Computed values

compound & symmetry & theory & result \\
\hline
Nd$_4$MgRu & F$\bar{4}$3m & r2SCAN & nearest neighbours (Nd–Ru) 2.83 Å; nearest neighbours (Mg–Mg) 3.11 Å; nearest neighbours (Nd–Mg) 3.44 Å \\
ScZr3Zn8 & R3m & r2SCAN & nearest neighbours (Zn–Zn) 2.59 Å; nearest neighbours (Zr–Zn) 3.03 Å; nearest neighbours (Sc–Zn) 3.04 Å \\
TiFe$_4$Al$_3$ & P4/mmm & r2SCAN & nearest neighbours (Fe–Al) 2.47 Å; nearest neighbours (Ti–Fe) 2.55 Å \\
Cs$_2$MgZn$_2$S$_4$ & C2/m & r²SCAN+rVV10 & nearest neighbours (Zn–S) 2.28 Å; nearest neighbours (Mg–S) 2.61 Å; nearest neighbours (Cs–S) 3.50 Å \\
orthorhombic Ni₃AuN & No. 47 & r2SCAN & nearest neighbours (Ni–N) 1.84 Å; nearest neighbours (Ni–Au) 2.70 Å \\
Ta4GeC2N & P-6m2 & r2SCAN & nearest neighbours (Ta–C) 2.17 Å; nearest neighbours (Ta–N) 2.33 Å; nearest neighbours (Ta–Ge) 2.71 Å \\
sodium hexafluoroarsenate(V) (NaAsF$_6$) & Fm$\bar{3}$m & r2SCAN & nearest neighbours (As–F) 1.74 Å; nearest neighbours (Na–F) 2.27 Å \\
Bi$_{14}$WO$_{24}$ & P1 & r2SCAN & nearest neighbours (W–O) 1.78 Å; nearest neighbours (Bi–O) 2.08 Å \\
Pb2Hg4O(NO3)6 & Fd-3m & r2SCAN & nearest neighbours (N–O) 1.25 Å; nearest neighbours (Hg–O) 2.12 Å; nearest neighbours (Pb–O) 2.79 Å \\
C16H14K2N6O5 & C2 & r²SCAN+rVV10 & nearest neighbours (O–H) 0.98 Å; nearest neighbours (C–H) 1.08 Å; nearest neighbours (C–O) 1.25 Å; nearest neighbours (N–N) 1.30 Å; nearest neighbours (C–N) 1.36 Å; nearest neighbours (K–O) 2.68 Å \\
Cu$_2$Ti$_3$Nb(PO$_4$)$_6$ & R3 & r²SCAN+U & nearest neighbours (P–O) 1.50 Å; nearest neighbours (Ti–O) 1.90 Å; nearest neighbours (Nb–O) 1.95 Å; nearest neighbours (Cu–O) 2.27 Å \\
Ag$_3$CuSb$_3$Se$_8$ & R$\bar{3}$m & r2SCAN & nearest neighbours (Cu–Se) 2.62 Å; nearest neighbours (Ag–Se) 2.79 Å; nearest neighbours (Sb–Se) 2.83 Å \\